DFT results

r²SCAN gives the (332) surface of Ti2Si (space group I4/mcm) an E<sub>surf</sub> of 2.40 J m⁻².
r²SCAN predicts that an orthorhombic Mn<sub>2</sub>B(112) slab (space group Fddd, No. 70) has an E<sub>surf</sub> of 2.49 J m⁻².
r²SCAN predicts that the (100) surface of half-Heusler ScPdSb (space group F-43m) has an E<sub>surf</sub> of 1.26 J m⁻².
r²SCAN predicts that a Rh1 Zr5(112) slab (space group Cmcm, No. 63) has an E<sub>surf</sub> of 1.77 J m⁻².
r²SCAN predicts that a C3 Ta2 Zr1(010) slab (space group Immm, No. 71) has an E<sub>surf</sub> of 1.70 J m⁻².
r²SCAN gives a cubic CaF<sub>2</sub>(111) slab an E<sub>surf</sub> of 0.49 J m⁻². Measurements on the (111) surface of CaF2 (Fm-3m) find a surface energy of 0.45 J/m² (fluorite, single crystal, (111) face, cleavage).
r²SCAN predicts that the (20-21) surface of Au5Tl (space group P6/mmm) has an E<sub>surf</sub> of 0.69 J m⁻².
r²SCAN gives the (011) surface of Y6Ir5 (space group Immm) an E<sub>surf</sub> of 1.46 J m⁻².
r²SCAN predicts that a spinel HgCr<sub>2</sub>S<sub>4</sub>(100) slab (remark: may be polar) has an E<sub>surf</sub> of 0.79 J m⁻².
r²SCAN gives a Br1 Ca2 H3(10-10) slab (space group P-3m1, No. 164) an E<sub>surf</sub> of 0.50 J m⁻².
r²SCAN gives the (010) surface of CaPtIn2 (space group Cmcm) an E<sub>surf</sub> of 0.82 J m⁻².
r²SCAN gives the (210) surface of Mn3AuN (space group Pm-3m) an E<sub>surf</sub> of 1.74 J m⁻².
r²SCAN predicts that an Al2 Ir1 O6(0001) slab (space group P321, No. 150) (remark: may be polar) has an E<sub>surf</sub> of 1.23 J m⁻².
r²SCAN gives an ordered GaAs<sub>0.875</sub>P<sub>0.125</sub>(311) slab (space group F-43m, No. 216) an E<sub>surf</sub> of 0.91 J m⁻².
r²SCAN gives the (13-1) surface of SiO2 (space group C2/m) (remark: may be polar) an E<sub>surf</sub> of 1.38 J m⁻². In experiments on SiO2 (phase not stated), the mean surface energy is 0.307 J/m² (silica).
r²SCAN predicts that the (111) surface of Hf3TaGa2 (space group Fmm2) has an E<sub>surf</sub> of 2.10 J m⁻².